DFT results

At the r2SCAN level, Sc2Ir5Sn (Pbam) shows a real relative permittivity (n² − k²) at 633 nm of 15 and an imaginary part of the relative permittivity at 633 nm of 26.
According to r2SCAN+rVV10, WO2IBr (Cc) has a DOS effective mass m*_DOS (holes) of 3.0 m_e, a valence band effective density of states N_v at 300 K of 1.3e+20 cm⁻³ and an energy separation between the two highest valence bands of 0.04 eV.
According to r2SCAN, La15Mg4Al (P4/mmm) has a L* value of 88, a CIELAB a* (+ red, − green) of -3, a CIE b* of 2 and a chroma C* of 3.
According to r2SCAN, Y2Pt4AuGa3 (P-4m2) has a reflectivity at 450 nm of 40 %, a reflectivity at 550 nm of 50 %, a reflectivity at 633 nm of 59 % and a reflectivity at 650 nm of 61 %.
At the r2SCAN+rVV10 level, Na2SmBiSe4 (P2/m) shows a Sm 5d orbital occupancy per atom of 1.8, a Bi 6s orbital occupancy per atom of 2.0, a Bi 6s-band center vs. VBM (occupied states) of -9.88 eV, a Bi 6p orbital occupancy per atom of 2.2, a Se 4p orbital occupancy per atom of 4.8 and a Se 4p-band center vs. VBM (occupied states) of -1.73 eV.
According to r2SCAN, monoclinic UFeGe (P21/m) has a shortest U–Fe bond length of 2.07 Å, a shortest Fe–Ge bond length of 2.47 Å and a shortest U–Ge bond length of 2.92 Å.
According to r2SCAN shifted to the HSE06 gap, Li6Ge2O7 (P2_1/c) has a long-wavelength refractive index of 1.66, an ε_inf of 2.75, a RI at 589 nm of 1.68, a double refraction at long wavelengths of 0.010, an optical anisotropy Δn (589 nm) of 0.011 and an Abbe number of 54.
At the r2SCAN level, Mg4Pt2Au (R-3m) shows a ΔH_f of -0.7 eV atom⁻¹.
According to r2SCAN, Y2ScAgN (P4/mmm) has a bulk modulus B_0 of 95 GPa.
According to r2SCAN, ZrCo2Ni4 (I4/mmm) has a reflectivity at 450 nm of 62 %, a reflectivity at 550 nm of 62 %, a reflectivity at 633 nm of 62 % and a reflectivity at 650 nm of 62 %.
At the r2SCAN level, Sc3Zr2Zn (P4/mmm) shows an average Bader volume per Sc atom of 14.1 Å^3, an average Bader volume per Zr atom of 32.0 Å^3 and an average Bader volume per Zn atom of 25.7 Å^3.
At the r2SCAN level, MgRu2Si (Cmcm) shows a density of electronic states at ε_F of 0.38 per eV per atom.
At the r2SCAN level, Au7ZnAl2 (I4/mmm) shows a modulus of elasticity in shear of 21.6 GPa, an elastic modulus (E) of 61.2 GPa, a Poisson ratio (ν) of 0.42, a calculated density of 14 g/cm³, a bulk modulus (K) of 126 GPa and a universal elastic anisotropy index of 3.7.
According to r2SCAN, Ag4In (I4/m) has a resistivity × MFP, worst axis of 9.80 ×10⁻¹⁶ Ω m².
According to r2SCAN, Ba2InZrO6 (Fm-3m) has a N_5d(E_F) of Ba in states/(eV·Ba atom) of 0.034, a N_5s(E_F) of In in states/(eV·In atom) of 0.001, a N_5p(E_F) of In in states/(eV·In atom) of 0.013, a N_4d(E_F) of Zr in states/(eV·Zr atom) of 0.016 and a N_2p(E_F) of O in states/(eV·O atom) of 0.89.
According to r2SCAN, Ni3C (P6_322) has a real relative permittivity (n² − k²) at 633 nm of 0.30 and an imaginary part of the relative permittivity at 633 nm of 12.
According to r2SCAN, Li2SrZrO4 (I-42m) has an electron effective mass for density of states calculations of 0.72 m_e, an effective density of states for electrons at T = 300 K of 1.5e+19 cm⁻³, a gap to the next-higher conduction band of 0.89 eV, an effective mass of a hole (m*_h) of 4.4 m_e, a DOS effective mass m*_DOS (holes) of 8.4 m_e and a valence band effective density of states N_v at 300 K of 6.1e+20 cm⁻³.
According to r2SCAN, Ca2PdCu3Ge4 (P-4m2) has an interband part of Im ε(ω) at a photon energy of 0.5 eV of 64, an interband part of Im ε(ω) at a photon energy of 0.75 eV of 41, an interband part of Im ε(ω) at a photon energy of 1 eV of 26, an interband part of Im ε(ω) at a photon energy of 1.25 eV of 28, an interband part of Im ε(ω) at a photon energy of 1.5 eV of 19 and an interband part of Im ε(ω) at a photon energy of 2 eV of 8.9.
According to r2SCAN+rVV10, UHSeI (R3m) has a U atomic magnetic moment μ(U) of 1.71 μ_B, a Se atomic magnetic moment μ(Se) of -0.10 μ_B and an I atomic magnetic moment μ(I) of -0.06 μ_B.
According to r2SCAN with spin–orbit coupling, NaLiTlF5 (C2/c) has a valence-band spin-splitting energy of 0.00 meV, a valence-band spin-splitting coefficient α of 0.00 eV Å, a conduction-electron spin splitting of 0.00 meV and a conduction band spin splitting parameter α_c of 0.00 eV Å.
At the r2SCAN level, BaMgTl (P4/nmm) shows an average net Bader charge per Ba atom of 1.13 e, an average net Bader charge per Mg atom of 1.21 e and an average net Bader charge per Tl atom of -2.34 e.
According to r2SCAN+rVV10, Tl2AgICl6 (C2/m) has a ΔH_f of -0.7 eV atom⁻¹.
According to r2SCAN+U, Li3MnSbO6 (C2) has a hole eff. mass (b direction) of 4.1 m_e, a hole mass m_h at 13 degrees from [101] of 4.4 m_e and a hole mass m_h at 13 degrees from [10−1] of 14 m_e.
At the r2SCAN level, GePN3 (P2_1) shows an electron effective mass along b of 0.44 m_e, a CB effective mass m_e* at 2° from the a* direction of 0.56 m_e and an electron effective mass in a direction tilted 2 degrees from the c axis of 0.71 m_e.